Calculated properties

Compound	Space group	System	Functional	Remark	Result
LiTl2GaF6	P-3m1, #164	-	PBEsol	-	electron effective mass m* 0.57 mₑ
Cr2Ta2C3	P-1	-	r²SCAN	-	lattice constant a 3.019 Å; lattice parameter b 5.147 Å; lattice parameter c 5.381 Å
Ta5Fe	P4/mmm	(101) surface, 6.0 Å film	PBEsol	-	N(E) within ~0.2 eV of E_F 1.030 states/eV per atom; maximum site-projected spin moment 0.000 μ_B
Si2C	I-4m2, #119	Va_Si× defect (next to 4 C), 54-atom supercell, Si-rich conditions	r²SCAN	-	E_f 3.21 eV
CaTl2Br4	C2/m	-	HSE06	-	lattice constant a 14.59 Å; lattice parameter b 4.311 Å; lattice parameter c 9.261 Å; theoretical density 4.979 g/cc; average nearest-neighbor distance 3.005 Å; lattice parameter β (conventional cell) 118.4 °
SrH2O2	Pnma, #62	Pb_Sr defect, 1/8 substitution	rSCAN	doubtful: it includes the strain energy of another functional's geometry	substitutional energy 4.36 eV
TiNbCN	I4_1md, #109	Sb_Nb defect, 1/8 substitution	r2SCAN+SOC	-	N(E) within ~0.4 eV of E_F 0.321 states/eV per atom
CaAg3Ga3	P21/m	(010) surface, 8.7 Å film	r²SCAN	-	calculated band gap 0.00 eV
Sc6RuTe2	P31m	Mo substituting for Sc (11-fold site), 1 in 18	r2SCAN+SOC	-	N(E) within ~0.4 eV of E_F 0.767 states/eV per atom
In6GaBi2	C2/m, #12	(110) face, 9.3 Å thick layer	PBEsol	-	vacuum work function 3.96 eV
ordered Mg0.5Zn0.5Pd	I4/mmm, #139	Mg_Zn× defect, cell size N_atoms = 32	r2SCAN+SOC	-	N(E) within ~0.4 eV of E_F 0.255 states/eV per atom
CrRh3	P6_3/mmc, #194	-	r2SCAN-L	-	N(E) within ~0.4 eV of E_F 1.068 states/eV per atom; spin polarization near the Fermi level 26.85 %; maximum site-projected spin moment 1.423 μ_B